crystal	space group	system	functional	remark	surface energy per unit area [J m-2]
ordered Mg0.75Zn0.25O	Cm	(11-1) face	DFT (r2SCAN)	-	1.4
YCoSn	Pnma	(201) face	DFT (r2SCAN)	-	1.3
Ag3SnTe3	P2_1/c	(012) face	r2SCAN+rVV10	-	0.3
Nd2InTe	R-3m	(10-11) face	r2SCAN+rVV10	-	1.0
LiGa3As2Te2	P-4m2	(100) face	DFT (r2SCAN)	may be polar	0.5
Cu2InAlSe2S2	P1	(01-1) face	DFT (r2SCAN)	-	0.5
TaNb6Ga	Pm-3	(110) face	DFT (r2SCAN)	-	2.6
Ca3PdCu	P2_1/m	(102) face	DFT (r2SCAN)	-	0.7
CuGePSe	R3m	(01-12) face	DFT (r2SCAN)	-	0.5
LiMgAlSe3	Cc	(110) face	DFT (r2SCAN)	-	0.5
Ag2HgSnTe3S	P1	(100) face	r2SCAN+rVV10	-	0.4
ζ-Fe2N-type V2C	-	(221) face	DFT (LDA)	-	3.6
ZnScGaO4	R3m	(11-20) face	DFT (r2SCAN)	-	1.3
FeGa8(BF3)(BF4)7	P1	(010) face	DFT (r2SCAN)	perhaps lowered by a distortion	0.2
AgCuF3	P21/c	(10-1) surface	r2SCAN+U+rVV10	-	0.8
TiMoN2	P-6m2	(20-21) face	DFT (r2SCAN)	-	2.5
murdochite-type Ni6MnO8	-	(210) face	r2SCAN+U	-	1.8
Tc3Fe9Co	P1	(01-2) face	DFT (r2SCAN)	-	2.7
MgAl2Te4	I-4	(102) face	r2SCAN+rVV10	-	0.6
YSc7In8Se16	C2/m	(100) face	DFT (r2SCAN)	-	0.4
Au3Sb	Pmmn	(011) face	DFT (r2SCAN)	-	0.5
LaPd2O4	I41/a	(110) surface	DFT (r2SCAN)	-	1.4
Ti3VMo	C2/m	(21-1) face	DFT (r2SCAN)	-	2.2
La3PBr3	I4_132	(100) face	DFT (r2SCAN)	-	0.5